Ni3In2Bi (P6/mmm)
functional: HSE06
wavenumber of the lowest-lying optical phonon at the Brillouin zone centre (negative if imaginary): 39.63 cm^-1

Ta2RuRh (Fm-3m, #225)
functional: PET-OMAD-S (machine-learned potential)
wavenumber of the lowest-lying optical phonon at the Brillouin zone centre (negative if imaginary): 85.48 cm^-1